Simulation summary

GeSi3 [P-4m2] (+3% biaxial strain in the (100) plane) was studied in Tersoff (force field), where its strain energy Es equals 21.25 meV per atom and its mean in-plane normal stress in the tension-positive convention equals 5.261 GPa.
Cd2 S1 Se1 [P-4m2] (under uniaxial strain of -2% in the [100] direction) was studied in DFT (PBE), where its strain energy Es equals 1.809 meV per atom and its σ (uniaxial, tension positive) equals -0.941 GPa.
In2GaAsSb2 [Imm2] (+1.2% biaxial strain in the (010) plane) was studied in DFT (PBEsol), where its strain energy Es equals 2.496 meV per atom and its mean in-plane normal stress in the tension-positive convention equals 1.095 GPa.
Within PET-MAD-S 1.6 (machine-learned potential), Au5 Cu3 Sn8 [P2/m] (under uniaxial strain of -1% in the [001] direction) is found to have a strain energy Es of 0.824 meV per atom and a σ (uniaxial, tension positive) of -1.268 GPa.
Within PET-MAD-S 1.6 (machine-learned potential), PbZrO3 (lead zirconium oxide) [Amm2] (+3% (100) biaxial strain, out-of-plane dimension fixed) is found to have a strain energy Es of 22.02 meV per atom and a mean in-plane normal stress in the tension-positive convention of 7.147 GPa.
Within PET-MAD-S 1.6 (machine-learned potential), Al1 Ga2 In1 Se6 [R3] (under uniaxial strain of -2% in the [0001] direction) is found to have a strain energy Es of 2.737 meV per atom and a σ (uniaxial, tension positive) of -1.925 GPa.
Within rigid-ion Morse (force field), Ge1 O6 Si2 [C2] (+2.4% (001) biaxial strain) is found to have a strain energy Es of 3.521 meV per atom and a mean in-plane normal stress in the tension-positive convention of 1.648 GPa.
Within PET-MAD-S 1.6 (machine-learned potential), an atomically thin sheet of Ga4 S2 Se1 Te1 (+4% in-plane biaxial strain) is found to have a strain energy Es of 25.80 meV per atom and a mean normal membrane stress (tension positive) of 3.091 N/m.